{"compound": "ordered In0.75Ga0.25Bi", "space_group": "P-4m2", "method": "r²SCAN+SOC", "E_f [eV per atom]": -0.05}
{"compound": "Sn4Mn", "space_group": "Fmmm", "method": "DFT (PBEsol)", "E_f [eV per atom]": 0.02}